Computed values

Sr2Pd2Al [Fdd2, #43], under biaxial strain of +2% in the (001) plane by r2SCAN meta-GGA => longest distance from Pd to its first shell of neighbours 2.590 Å, strain normal to the (001) plane -1.761 %
Pt5PdS12 [C2/m, #12], +0.8% [100] uniaxial strain by r2SCAN+D3(BJ) => longest distance from Pd to its first shell of neighbours 2.395 Å, mean transverse strain -0.290 %
MnPdSeS3 [Cm], +0.8% uniaxial strain along [010] by r2SCAN+rVV10 => longest distance from Pd to its first shell of neighbours 2.497 Å, mean transverse strain -0.441 %
Pd5AuAgIn5 [Cm, #8], under biaxial strain of +0.5% in the (100) plane by r2SCAN meta-GGA => longest distance from Pd to its first shell of neighbours 2.902 Å, strain normal to the (100) plane -0.429 %
Ag3Pd3InSb [Imm2, #44], under biaxial strain of -2.4% in the (010) plane by r2SCAN meta-GGA => longest distance from Pd to its first shell of neighbours 3.394 Å, strain normal to the (010) plane 2.502 %
PdSn3 [Cmce], +3% biaxial strain in the (100) plane by r2SCAN meta-GGA => longest distance from Pd to its first shell of neighbours 2.935 Å, strain normal to the (100) plane -2.388 %
Pd2CoSn4 [C2/m, #12], under biaxial strain of +3% in the (001) plane by r2SCAN meta-GGA => longest distance from Pd to its first shell of neighbours 3.575 Å, strain normal to the (001) plane -3.739 %
MnP-type PdGe, under biaxial strain of -3.6% in the (001) plane by r2SCAN meta-GGA => longest distance from Pd to its first shell of neighbours 3.028 Å, strain normal to the (001) plane 4.385 %
Mn3FePd4 [P2/m, #10], under biaxial strain of +0.5% in the (001) plane by DFT (PBEsol) => longest distance from Pd to its first shell of neighbours 2.921 Å, strain normal to the (001) plane -0.366 %
PdInF6 [P-1], +2.4% uniaxial strain along [100] by r2SCAN meta-GGA => longest distance from Pd to its first shell of neighbours 2.135 Å, mean transverse strain -0.488 %
MnPd11 [Immm, #71] by DFT (PBEsol) (remark: not the ground state) => longest distance from Pd to its first shell of neighbours 2.769 Å
CaCu3PdZn2 [Fmm2] by r2SCAN meta-GGA => longest distance from Pd to its first shell of neighbours 3.046 Å
Pd3Se4 [C2/m, #12], -1.5% [100] uniaxial strain by r2SCAN meta-GGA => longest distance from Pd to its first shell of neighbours 2.926 Å
PdPt4 [C2/m, #12], at 4 GPa by r2SCAN meta-GGA => longest distance from Pd to its first shell of neighbours 2.780 Å, change in volume -1.500 %
LuPdAl [Pnma, #62], -1.5% [001] uniaxial strain by r2SCAN meta-GGA => longest distance from Pd to its first shell of neighbours 3.033 Å, mean transverse strain 0.573 %
TaTiNb5Pd [Immm, #71] by r2SCAN meta-GGA => longest distance from Pd to its first shell of neighbours 2.823 Å
NiPd2CuSn4 [C2/m, #12], -1.2% [001] uniaxial strain by r2SCAN meta-GGA => longest distance from Pd to its first shell of neighbours 2.740 Å, mean transverse strain 0.483 %
FePd6Ni2 [Fmmm, #69], under biaxial strain of -1.2% in the (001) plane by DFT (PBEsol) => longest distance from Pd to its first shell of neighbours 2.788 Å, strain normal to the (001) plane 1.460 %
C6H12N2PdS4 [P-1, #2], under biaxial strain of -2% in the (100) plane by HSE06+D3 => longest distance from Pd to its first shell of neighbours 2.328 Å, strain normal to the (100) plane 3.053 %
Zr2PdSi2 [Immm, #71], +2% [010] uniaxial strain by r2SCAN meta-GGA => longest distance from Pd to its first shell of neighbours 2.452 Å, mean transverse strain -0.537 %
Mg2Ag3PdAl4 [P1], +0.8% uniaxial strain along [100] by r2SCAN meta-GGA => longest distance from Pd to its first shell of neighbours 3.055 Å, mean transverse strain -0.255 %
Co3Pd4Ni [Pmm2] by DFT (PBEsol) => longest distance from Pd to its first shell of neighbours 2.692 Å
Pd3TaTeSe7 [Pm, #6], +1.2% [001] uniaxial strain by r2SCAN+D3(BJ) (remark: doubtful) => longest distance from Pd to its first shell of neighbours 3.205 Å
ZrPd6Ga [Amm2], +0.5% biaxial strain in the (001) plane by r2SCAN meta-GGA => longest distance from Pd to its first shell of neighbours 2.891 Å, strain normal to the (001) plane -0.456 %
Pd5Zn3 [Cmmm, #65], under biaxial strain of -1.5% in the (010) plane by r2SCAN meta-GGA => longest distance from Pd to its first shell of neighbours 3.000 Å, strain normal to the (010) plane 1.768 %
PdNi2B [Cmcm, #63], under biaxial strain of +0.5% in the (001) plane by r2SCAN meta-GGA => longest distance from Pd to its first shell of neighbours 2.677 Å, strain normal to the (001) plane -0.752 %
Ag3Pd2Sn [C2, #5], at 2.5 GPa by r2SCAN meta-GGA => longest distance from Pd to its first shell of neighbours 2.931 Å, change in volume -1.943 %
Y3Cu2Pd2Ga4 [Cm, #8], under biaxial strain of +1.5% in the (001) plane by r2SCAN meta-GGA => longest distance from Pd to its first shell of neighbours 3.112 Å, strain normal to the (001) plane -1.815 %
Pd5AuBi4 [Immm, #71], at 4 GPa by r2SCAN meta-GGA => longest distance from Pd to its first shell of neighbours 2.885 Å, change in volume -3.581 %
RePd5 [Cmmm], -2.4% biaxial strain in the (001) plane by r2SCAN meta-GGA => longest distance from Pd to its first shell of neighbours 2.841 Å, strain normal to the (001) plane 2.759 %
BaPdRhGe2 [F222], at 1 GPa by r2SCAN meta-GGA => longest distance from Pd to its first shell of neighbours 2.508 Å, change in volume -1.738 %
BaSrPdAg3Ga4 [I2_12_12_1, #24], +4.5% [001] uniaxial strain by r2SCAN meta-GGA => longest distance from Pd to its first shell of neighbours 2.588 Å, mean transverse strain -1.851 %